First-principles data

monoclinic strontium magnesium carbide Sr3MgC8 (space group Cm) / HSE12s / calculated band gap 3.76 eV
monoclinic CaPbSnSrTe4 (space group P2/m) / r2SCAN / calculated band gap 1.56 eV